* Ca$_{3}$BBiO$_{3}$ (P6$_{3}$/mmc): SCAN+rVV10 (remark: doubtful) average electron effective mass 0.21 m_0
* MgHfIrTl (F-43m): PBEsol+D3(BJ)-ATM bulk modulus B$_{0}$ 154 GPa
* AgAuCl4 (C2/c), -1% biaxial strain in the (001) plane: r2SCAN+D3(BJ) calculated smallest valence-to-conduction band gap at the same k-point 0.744 eV
* YAgZnAl2 (I4mm), on the lattice of YCuZnAl2: MACE-MPA-0 (machine-learned potential) (remark: without LO-TO splitting) highest Γ-point phonon frequency 329 cm-1